Simulation summary

| compound | symmetry | case | theory | remark | result |
|---|---|---|---|---|---|
| pristine (100) surface of TiN | - | reaction BuPO3H2 → O2P(OH)Bu* + H* (by O-H scission, with the H going to the surface's N; BuPO3H2 = butylphosphonic acid), lateral cell area 1.16 nm², under 10 Pa of gas | transition-state theory on r2SCAN+rVV10 | this method missed its lab check on sticking probabilities; no saddle was found; the adsorbed molecule has all but reacted; the product can fall back, so it assumes a further step that takes 1 s | log10 of the net turnover frequency in s⁻¹ at 150 °C, neglecting competing reactions 4.3; log10 of the net turnover frequency in s⁻¹ at 250 °C, neglecting competing reactions 4.3; log10 of the net turnover frequency in s⁻¹ at 350 °C, neglecting competing reactions 4.2; log10 of the net turnover frequency in s⁻¹ at 450 °C, neglecting competing reactions 2.7 |
| reaction in water in which HF, acting with HCl, cleaves the Si–O bond of a Si(OH)F2-OSiH3 cluster used to model SiO2 | - | 3 more waters included explicitly, 1 mol dm⁻³ etchant with its components already associated, proceeds associatively | ωB97M-V/C-PCM//B3LYP-D4 | this method missed its lab check; the change with temperature is unreliable | log10 of the reaction rate per bond in 1/s from the Eyring equation at 80 °C with the preassociated etchant complex at 1 M 3.4 |
| gaseous Fe(CO)3(OH2)⁺ | - | quartet, cation of: aquatricarbonyliron | ωB97X-D3(BJ) | a ground state's spin is unsure | largest C–Fe–O bond angle 112 ° |
| 4H-silicon carbide | - | F-O pair (F_C–O_i), global-minimum configuration found for each charge state | HSE06 | not checked against measurements | lowest principal value of the force dipole tensor at defect charge q = 0 (positive when it dilates the crystal) 8.6 eV; second-largest principal component of the elastic dipole tensor for charge state 0 (positive if the defect expands the lattice) 14.2 eV; elastic dipole tensor, max. principal value (q = 0, > 0 for expansion) 21.8 eV |
| isolated Zn atom on substrate-free 1T-HfS2 single layer with a cross-layer S vacancy pair on nearest-neighbour top and bottom sites | - | adsorption configuration, supercell of 46 atoms excluding the adatom | r2SCAN+rVV10 | the spin state depends on the k-mesh | E_HOMO − E_vac (atom side) -4.94 eV; energy of the lowest unoccupied state referenced to the atom-side vacuum level -4.82 eV |
| AlHF2 adsorbed on Al/Rh-terminated RhAl(110) | - | - | RPBE//rev-vdW-DF2 | the same calculation in rev-vdW-DF2 missed its lab check | adsorption energy E_ads (negative = bound) -2.04 eV; formation energy referenced to solid Al and gas-phase HF and H2 -4.12 eV |
| electron-induced ion-pair dissociation of gaseous Ru(CO)(N2) into N2⁺ and Ru(CO)⁻ | - | - | r2SCAN-D4//ωB97X-D3(BJ) | not checked against measurements | Eth (thermochemical, 0 K) 15.45 eV |
| α-cristobalite SiO2(101) surface with 4.9 single silanols/nm² | - | etch step (*O)3Si(CF3) + HF(g) + H2O(g) → (*O)2SiF(CF3) + *OH + H2O(g) (HF breaking the Si-O back bond, with H2O as the proton's relay), 1.63 nm² supercell | HSE06-D3(BJ)//r2SCAN+rVV10 with a CCSD(T) cluster correction | not checked against measurements; the product is barely a minimum | energy of the adsorbed products relative to the separated reactants 0.37 eV |
| Si0.5Ge0.5(100) (2×1) reconstruction with one H on each atom of the dimers | - | etch step (*Ge)2(*GeH)SiF + HF(g) → (*Ge)2SiF2 + *GeH2 (HF breaking the Si-Ge dimer bond), initial first coordination shell of one Si: F at 1.61 Å and Ge at 2.38, 2.39, 2.45 Å, in-plane cell area 1.22 nm² | ωB97M-V//r2SCAN+rVV10 | not checked against measurements; one random arrangement of the alloy | adsorption energy of the unreacted molecule (negative = exothermic) -0.30 eV; reaction energy ΔEr from the isolated reactants to the product -1.52 eV |
| HZO | Cmmm, #65 | Na dopant on a Zr site, atoms exchanged with reservoirs of the pure elements | r2SCAN with HSE06 band edges | not checked against measurements | defect formation energy with EF halfway between the VBM and CBM 7.16 eV; favoured charge state with the Fermi energy at the middle of the band gap -3 e |
| rock-salt magnesium oxide | - | Mg vacancy, q = 0, S = 1, ~D4h symmetry | HSE06 | HSE06, which gave the structure, may spread the hole too far | net spin magnetization summed over all Mg sites -0.03 electrons; net spin magnetization summed over all O sites 2.03 electrons |
| diamond cubic silicon | - | B-O pair (B_Si–O_i), charge -1, atom: B with 4 Si at 2.03 to 2.09 Å, part of the defect | PBEsol ΔSCF on r2SCAN geometries | such values missed their lab check, which had only other elements; one k-point can split like atoms by about 0.3 eV | B 1s core-level shift with respect to B_Si in the -1 charge state -0.25 eV |
| bare (110)-oriented molybdenum surface | - | Si atom (bonded to O and 3 C) of intact adsorbed SiMe3(OEt), areal coverage of 0.89 per square nanometer | r2SCAN on r2SCAN+rVV10 geometries | the hole is probably overscreened in this small cell | Q_Bader of Si (final state, incl. core-hole charge) 2.16 e; change in adsorbate Bader electron population from the ground state to the core-hole state (overestimates electron transfer) 0.42 |
| MoO2Cl2/SiH4 thermal ALD of MoSi2 (MoO2Cl2 dosed first) on Si-terminated t-MoSi2(112) (t = tetragonal) | - | doses: 10 Pa for 2 s then 100 Pa for 10 s, with 5 s purges | a mean-field microkinetic model on RPBE//rev-vdW-DF2 (worse than guessing on published processes) | this model missed its lab check; some by-products' volatility is assumed; saturation is unsure, as dense layers rebuild the surface; no growth of MoSi2, with solid SiO2 favoured; that may be false, as this functional puts deposition too far uphill; not yet steady | net growth per cycle (GPC) of Mo at 100 °C 0.016 atoms/nm²; net growth per cycle (GPC) of Si at 100 °C -0.0089 atoms/nm²; net growth per cycle (GPC) of Mo at 200 °C 0.00 atoms/nm²; net growth per cycle (GPC) of Si at 200 °C 0.00 atoms/nm²; net growth per cycle (GPC) of Mo at 300 °C 0.00 atoms/nm²; net growth per cycle (GPC) of Si at 300 °C 0.025 atoms/nm² |
| gas-phase reaction Te(OMe)2 → Te(OMe) + OMe | - | - | PBE0-D3(BJ) | - | d(Te-O) to the leaving ligand in the reactant 1.944 Å; total Wiberg-Mayer bond index to the leaving ligand 0.82; compliance-based force constant of the bond that breaks 327 N/m; Bader fragment charge of the leaving ligand before dissociation -0.56 e; electronic dissociation energy to frozen fragments 250 kJ/mol |
| gaseous Al(iPr-amd)(CH3)2 | - | 10 Pa in 100 Pa of N2, iPr-amd: N,N'-diisopropylacetamidinate | unimolecular rate theory on PBE0-D3(BJ) | the same calculation in ωB97M-V missed its lab check on main-group rates | log10 of an upper bound on the summed rates of all one-step unimolecular decomposition channels in s⁻¹ at 100 °C -21.2; log10 of an upper bound on the summed rates of all one-step unimolecular decomposition channels in s⁻¹ at 200 °C -13.7; log10 of an upper bound on the summed rates of all one-step unimolecular decomposition channels in s⁻¹ at 300 °C -8.2; log10 of an upper bound on the summed rates of all one-step unimolecular decomposition channels in s⁻¹ at 400 °C -4.1; T at which k_uni,max = 0.01 s⁻¹ (upper bound, all one-step unimolecular decomposition channels) 465 °C |
| bare W(110) | - | reaction Mo(cht)(CO)3 → Mo(cht)(CO)2* + CO* (Mo(cht)(CO)3 = tricarbonyl(cycloheptatriene)molybdenum) at a full inhibitor layer of acetylacetone (enol) (bound by Hacac → C5H7O2* + ½ H2; 2.7 per nm²), 1.48 nm² cell, gas at 10 Pa | transition-state theory on rev-vdW-DF2//r2SCAN+rVV10 | not checked against measurements; from a constrained structure, not a true saddle; other bonds change too; the top may be a constrained point on the way into the layer; with estimated vibrations | log10 of the net turnover frequency in s⁻¹ at 150 °C, neglecting competing reactions -22.0; log10 of the net turnover frequency in s⁻¹ at 250 °C, neglecting competing reactions -18.7; log10 of the net turnover frequency in s⁻¹ at 350 °C, neglecting competing reactions -16.4 |
| amorphous In-Ga-Zn-O (In:Ga:Zn = 1:1:2) | - | O atom (neighbours Zn at 1.94 Å (which has 3 O), Zn at 1.96 Å (4 O), Zn at 2.11 Å (4 O), Zn at 2.26 Å (4 O); 2.72 Å from the defect) at an O vacancy (charge 0; the missing O was bonded to 1 In, 1 Ga and 2 Zn; nearest metals Ga at 1.7 Å, Zn at 1.7 Å, In at 1.8 Å, Zn at 2.3 Å and In at 3.4 Å) | LAK ΔSCF on r2SCAN geometries | not checked against measurements; a learned potential made the glass | O 1s chemical shift in binding energy, referenced to the average of all O sites in the defect-free film -0.22 eV |
| GeSi3 | P-4m2 | interstitial Na, an ordered alloy, in the growth that favours it most, with chemical potentials relative to the elements of -0.42 eV for Na | r2SCAN with HSE06 band edges | a lower state may be missing; not checked against measurements | defect formation energy at the valence band maximum (q = +1) 1.26 eV; defect formation energy with EF halfway between the VBM and CBM 1.72 eV |
| niobium arsenide | I4_1md, #109 | isolated 1.18 nm thick (001) slab, asymmetric slab of 8 atomic layers, ordered H adlayer (8.3 atoms/nm²) on the Nb-terminated top surface, 300 K, transport along the lower-conductivity in-plane <100> direction | RPBE on rescaled r2SCAN geometries | not checked against measurements; functionals differ widely on its moments | ballistic Landauer conductance per width 4.48 G₀/nm; G_ballistic/A 0.292 ×10¹⁵ S/m²; ratio of ballistic conductance per cross-sectional area to that of the bulk 5.46; conductivity normalised by its bulk value at the same constant τ 3.00; ballistic conductance normalized to the clean-film value in the same crystallographic direction 1.06 |
| Si-terminated tetragonal WSi2(112) with F substituted for one first-layer Si atom | - | optimized geometry has F off its nominal site | rev-vdW-DF2 | - | Δz of F from the topmost clean-surface atoms (positive outward) 0.84 Å; F offset from the lattice site 2.33 Å; r(F–nearest Si) 1.66 Å; partial charge on F from Bader analysis -0.87 e; largest host-lattice atomic displacement u_max 0.41 Å |
| monoclinic hafnium oxide | - | Mn dopant on a Hf site, charge 0, spin 3/2, about C1 symmetry, nucleus: O with 1 Mn at 1.86 Å and 2 Hf at 2.08 to 2.09 Å, 1.86 Å from the atom with the most spin | DD-PBE0 on HSE06 geometries | - | isotropic ¹⁷O HFCC 0.67 MHz; oxygen-17 anisotropic hyperfine constant b, defined by A∥ = a + 2b 6.00 MHz; ¹⁷O quadrupole coupling constant -5.46 MHz; net spin within the atom's Voronoi cell -0.042 electrons |
| (021) TB in monoclinic ZrO2 | - | - | r2SCAN | not checked against measurements | bulk work of separation W_sep for the same planes as the GB 3.92 J/m² |
| the fourth transition state in the aqueous cleavage of the Si-Si bond of SiF-Si across the dimer of a nine-atom cage cut from Si(100) and capped with H (a cluster model of silicon) by F⁻ | - | 3 further explicit waters, etchant at 1 mol/L, associative path; at this point: H transfer | B3LYP-D4/C-PCM | - | Si(central)–Si(leaving) bond length 4.194 Å; imag. freq. (abs. value) 993 cm-1 |
| gas-phase dissociative ionization e⁻ + n-Si4H10 → SiH3SiH2SiH2SiH2 + H⁺ + 2 e⁻ | - | parent molecule: tetrasilane | CCSD(T)//ωB97X-D3(BJ) | not checked against measurements | Eth (thermochemical, 0 K) 17.36 eV |
| B2 RuGa | Pm-3m, #221 | J ⟂ [100] within the (001) surface plane, single crystal, Fuchs-Sondheimer-type diffuse surfaces with p = 0 | r2SCAN + a Boltzmann size-effect model | not checked against measurements; its bulk resistivity comes from a calculation that missed its lab check | ρ_film (5 nm, 295 K) 14.9 μΩ·cm; ρ_film (10 nm, 295 K) 12.5 μΩ·cm; ρ_film (20 nm, 295 K) 11.4 μΩ·cm |
| Cl-covered Ge(110) | - | reaction SiH4(g) + Cl* → H* + SiH3Cl(g) (exchange with a surface group; the two bonds swap partners) at a surface Ge atom, 1.36 nm² cell | RPBE//r2SCAN+rVV10 | not checked against measurements; includes the strain of a crowded layer | precursor-state adsorption energy before reaction (negative = bound) 0.05 eV; reaction energy ΔE, separated reactants → separated products -0.94 eV; reaction energy ΔE, separated reactants → adsorbed products (before desorption) -0.83 eV; E_des (product) -0.11 eV |
| dissociative (e, 2e) ionisation of an isolated Mn(allyl) molecule into a singly charged manganese cation and neutral allyl | - | - | B2GP-PLYP-D3(BJ)//ωB97X-D3(BJ) | not checked against measurements | Eth (thermochemical, 0 K) 8.32 eV |
| SiBrCl* → SiCl* + Br* on the Si-terminated TaSi2(10-12) surface | - | - | rev-vdW-DF2 | this method missed its lab check | intrinsic activation energy of the surface step, from the adsorbed reactant 0.11 eV |
| gaseous Zn(OH)(Me-amd) | - | name: (N,N'-dimethylacetamidinato)(hydroxo)zinc | binary-encounter-Bethe (BEB) theory on Hartree-Fock orbitals with an ωB97M-V threshold | not checked against measurements | σ_ion (total, electron impact, 50 eV) 16.2 Å²; σ_ion (total, electron impact, 70 eV) 17.8 Å²; σ_ion (total, electron impact, 100 eV) 17.8 Å²; σ_ion (total, electron impact, 200 eV) 14.9 Å²; σ_ion (total, electron impact, 500 eV) 9.28 Å²; σ_ion (total, electron impact, 1000 eV) 5.80 Å² |
| gas-phase reaction cyclo[C(CH3)(SiH3)CHCHCHCH] → MeCp + SiH3 | - | - | ωB97M(2)//PBE0-D3(BJ) | - | enthalpy of reaction at 298 K 284.5 kJ/mol |
| the gas-phase dissociative electron attachment e⁻ + CuCp(PH3) → Cu(PH3)⁻ (as loosely held pieces) + Cp | - | - | ωB97M-V//ωB97X-D3(BJ) | not checked against measurements | Eth (thermochemical, 0 K) 2.79 eV |